crystal; space group; system; method; remark; minimum Pt–Si distance at maximum stress among atoms that are neighbors in the unstrained crystal [angstrom]; max. Pt-Si interatomic distance at max. stress (zero-strain neighbor list) [angstrom]; shortest interatomic distance d(Pt–Pt) at the highest stress for pairs that were neighbours before straining [angstrom]; d_max(Pt–Pt) at peak stress over the neighbour pairs of the undeformed lattice [angstrom]; shortest interatomic distance d(Si–Si) at the highest stress for pairs that were neighbours before straining [angstrom]; d_max(Si–Si) at peak stress over the neighbour pairs of the undeformed lattice [angstrom]
platinum silicide (PtSi); #62; MnP-type structure, axes b < a < c, in shear on (010) along [100], other stresses relaxed; DFT-r2SCAN; "in r2SCAN the structure is unstable, or nearly so, even before it's strained; the structure may change to another form before the highest stress"; 2.4; 3.88; 2.75; 3.29; 2.58; 3.21